Ge (Fd-3m) doped with 0.781 at.% substitutional Zn (3.4×10²⁰ cm⁻³), r2SCAN cell size and shape kept as before doping, periodically spaced neutral dopants, local point group -43m by r²SCAN (remark: not checked against measurements) → average Zn nearest-neighbor distance 2.393 Å, Zn offset from the regular lattice position 0.00 Å, average bond length of the replaced host atom before doping 2.458 Å
bulk AlAs (F-43m) in which 1.56% of the aluminum sites are occupied by zinc (impurity density 3.4×10²⁰ cm⁻³), r2SCAN cell size and shape kept as before doping, periodically spaced neutral dopants, local point group -43m by r²SCAN (remark: not checked against measurements) → average Zn nearest-neighbor distance 2.456 Å, Zn offset from the regular lattice position 0.00 Å, average bond length of the replaced host atom before doping 2.459 Å